SnZnSbP in Cc, #9 by an optimally tuned hybrid (PBE-based) → tuned share of exact exchange at short range 24.9 %, spread of the Wannier function that it's tuned on 4.12 Å²
GaTaO4 in Pnc2 by an optimally tuned hybrid (PBE-based) → tuned share of exact exchange at short range 24.1 %, spread of the Wannier function that it's tuned on 1.08 Å²
GaAlGeSiAs2 in P3m1 by an optimally tuned hybrid (PBE-based) → tuned share of exact exchange at short range 25.5 %, spread of the Wannier function that it's tuned on 3.51 Å²
PtGeIrAsS2 in Pc by an optimally tuned hybrid (PBE-based) → tuned share of exact exchange at short range 17.4 %, spread of the Wannier function that it's tuned on 4.57 Å²